* zircon-type HfSiO4, Bi replacing Hf (Bi_Hf): DD-RSH-CAM Bi–O nearest-neighbour bond length for charge +1 2.11 angstrom, off-center distance of the Bi dopant, charge state +1 0.00 angstrom, Bi–O nearest-neighbour bond length for charge 0 2.20 angstrom, off-center distance of the Bi dopant, charge state 0 0.00 angstrom, Bi–O nearest-neighbour bond length for charge -1 2.27 angstrom, off-center distance of the Bi dopant, charge state -1 0.00 angstrom
* ferroelectric orthorhombic HfO2, Bi replacing Hf (Bi_Hf): DFT-HSE06 Bi–O nearest-neighbour bond length for charge +1 2.04 angstrom, off-center distance of the Bi dopant, charge state +1 0.04 angstrom, Bi–O nearest-neighbour bond length for charge -1 2.16 angstrom, off-center distance of the Bi dopant, charge state -1 0.10 angstrom
* wurtzite ZnO, Bi replacing Zn (Bi_Zn): DFT-r2SCAN (remark: this charge state isn't settled) Bi–O nearest-neighbour bond length for charge +2 2.11 angstrom, off-center distance of the Bi dopant, charge state +2 0.01 angstrom
* triclinic HfZrO4 (P-1, triclinic), Bi replacing Hf (Bi_Hf), ordered phase of the alloy: DD-RSH-CAM Bi–O nearest-neighbour bond length for charge +1 2.05 angstrom, off-center distance of the Bi dopant, charge state +1 0.04 angstrom, Bi–O nearest-neighbour bond length for charge -1 2.16 angstrom, off-center distance of the Bi dopant, charge state -1 0.09 angstrom
* hexagonal La2O3 (P-3m1, trigonal), Bi replacing La (Bi_La): DFT-r2SCAN Bi–O nearest-neighbour bond length for charge 0 2.22 angstrom, off-center distance of the Bi dopant, charge state 0 0.11 angstrom, Bi–O nearest-neighbour bond length for charge -2 2.36 angstrom, off-center distance of the Bi dopant, charge state -2 0.16 angstrom, Bi–O nearest-neighbour bond length for charge -3 2.26 angstrom, off-center distance of the Bi dopant, charge state -3 0.56 angstrom
* low quartz (SiO2), Bi replacing Si (Bi_Si): DD-RSH-CAM Bi–O nearest-neighbour bond length for charge -3 2.09 angstrom, off-center distance of the Bi dopant, charge state -3 0.87 angstrom
* ordered inverse spinel Zn2SnO4 (P4122, tetragonal), Bi replacing Sn (Bi_Sn): DD-RSH-CAM Bi–O nearest-neighbour bond length for charge +1 2.03 angstrom, off-center distance of the Bi dopant, charge state +1 0.01 angstrom, Bi–O nearest-neighbour bond length for charge -1 2.20 angstrom, off-center distance of the Bi dopant, charge state -1 0.13 angstrom
* periclase (MgO), Bi replacing Mg (Bi_Mg): DD-RSH-CAM Bi–O nearest-neighbour bond length for charge 0 2.31 angstrom, off-center distance of the Bi dopant, charge state 0 0.01 angstrom, Bi–O nearest-neighbour bond length for charge -1 2.39 angstrom, off-center distance of the Bi dopant, charge state -1 0.01 angstrom
* rhombohedral ZnInGaO4 (R3m, rhombohedral), Bi replacing Ga (Bi_Ga): DD-RSH-CAM Bi–O nearest-neighbour bond length for charge +2 2.00 angstrom, off-center distance of the Bi dopant, charge state +2 0.02 angstrom, Bi–O nearest-neighbour bond length for charge +1 2.09 angstrom, off-center distance of the Bi dopant, charge state +1 0.03 angstrom, Bi–O nearest-neighbour bond length for charge 0 2.17 angstrom, off-center distance of the Bi dopant, charge state 0 0.05 angstrom
* rhombohedral Pb2ZrTiO6 (R3m, rhombohedral), Bi replacing Pb (Bi_Pb), site 3a, first coordination shell 9 × O, average site–O distance 2.77 Å: DFT-r2SCAN (remark: this charge state isn't settled) Bi–O nearest-neighbour bond length for charge +3 2.20 angstrom, off-center distance of the Bi dopant, charge state +3 0.26 angstrom, Bi–O nearest-neighbour bond length for charge +1 2.17 angstrom, off-center distance of the Bi dopant, charge state +1 0.35 angstrom, Bi–O nearest-neighbour bond length for charge 0 2.23 angstrom, off-center distance of the Bi dopant, charge state 0 0.43 angstrom
* anatase (TiO2), Bi replacing Ti (Bi_Ti): DFT-HSE06 Bi–O nearest-neighbour bond length for charge +1 2.04 angstrom, off-center distance of the Bi dopant, charge state +1 0.00 angstrom, Bi–O nearest-neighbour bond length for charge -1 2.17 angstrom, off-center distance of the Bi dopant, charge state -1 0.00 angstrom